Formula	Symmetry	Theory	Remark	Highest optical phonon frequency at Γ [cm^-1]
TiTa4Nb5	P4/mmm	PBEsol	without LO-TO splitting	212
CIn2Ti4	I41/amd, No. 141	PET-OMat-S (machine-learned potential)	without LO-TO splitting	652
Ag2Cr2TiSe6	P-31m	PBEsol	without LO-TO splitting	264
Ra2YMoO6	Fm-3m	PBEsol	without LO-TO splitting	751